Calculated properties

| compound | symmetry | system | theory | result |
|---|---|---|---|---|
| olivine-type Mg$_{2}$GeSe$_{4}$ | - | - | r²SCAN | nearest neighbours (Ge–Se) 2.33 Å; nearest neighbours (Mg–Se) 2.69 Å |
| BiCu$_{2}$O$_{2}$(PO$_{4}$) | Pnma | - | r²SCAN | vibrational free energy (50 K) 73 meV/atom; vibrational free energy (100 K) 71 meV/atom; vibrational free energy (200 K) 61 meV/atom; vibrational free energy (298 K) 43 meV/atom; vibrational free energy (600 K) -45 meV/atom; vibrational free energy (1000 K) -216 meV/atom |
| GaCrGeO$_{6}$ | P4$_{2}$nm | - | r2SCAN+U | rms displacement at 298 K (Ga, c) 0.054 Å; rms displacement at 298 K (Ga, perpendicular to c) 0.065 Å; rms displacement at 298 K (Cr, c) 0.050 Å; rms displacement at 298 K (Cr, perpendicular to c) 0.062 Å; rms displacement at 298 K (Ge, c) 0.052 Å; rms displacement at 298 K (Ge, perpendicular to c) 0.060 Å |
| trigonal Se | - | at 600 K | r2SCAN+rVV10 | lattice thermal conductivity within one 100 nm grain (a) 0.45 W/(m K); lattice thermal conductivity within one 100 nm grain (b) 0.45 W/(m K); lattice thermal conductivity within one 100 nm grain (c) 2.0 W/(m K) |